Computed values

Formula	Case	Theory	Remark	Result
amorphous indium-zinc oxide (2:1 In:Zn)	In atom (bonded to 5 O at 2.03 to 2.23 Å), undefected host, quenched structure no. 5	LAK on r²SCAN geometries	such values missed their lab check, which had only other elements; a learned potential made the glass	¹¹⁵In NMR quadrupolar coupling parameter C_Q -224 MHz
amorphous In-Ga-Zn-O (In:Ga:Zn = 10:1:1)	In atom (bonded to 5 O; to 6 O without the defect; 3.59 Å from the defect) at interstitial H (charge -1; as H on metal; nearest metals In at 1.9 Å, In at 2.0 Å, Zn at 2.5 Å, In at 3.0 Å and In at 3.6 Å)	r2SCAN	such values missed their lab check, which had only other elements; a learned potential made the glass; usually not the lowest form at this charge	¹¹⁵In NMR quadrupolar coupling parameter C_Q -267 MHz; electric-field-gradient (EFG) asymmetry η 0.83
amorphous In-Ga oxide (In:Ga = 2:1)	In atom (bonded to 5 O; 3.94 Å from the defect) at an O vacancy (charge +2; the missing O was bonded to 3 In; nearest metals In at 2.3 Å, In at 2.6 Å, Ga at 2.9 Å, In at 3.3 Å and Ga at 3.4 Å)	r2SCAN	such values missed their lab check, which had only other elements; a learned potential made the glass	¹¹⁵In NMR quadrupolar coupling parameter C_Q 112 MHz; electric-field-gradient (EFG) asymmetry η 0.25
amorphous In-Ga-Zn-O (In:Ga:Zn = 4:1:1)	In atom (bonded to 6 O; 2.92 Å from the defect) at an O vacancy with one H 2.6 Å away (charge -1; as H on metal; the missing O was bonded to 3 In and 1 Zn; the metals nearest to the vacant site are Ga at 1.7 Å, In at 1.7 Å, In at 2.5 Å, In at 2.9 Å and Zn at 3.2 Å)	r2SCAN	such values missed their lab check, which had only other elements; a learned potential made the glass; metals trap two of the electrons, and in HSE06 such forms are almost never as stable as charge +1	¹¹⁵In NMR quadrupolar coupling parameter C_Q 85 MHz; electric-field-gradient (EFG) asymmetry η 0.87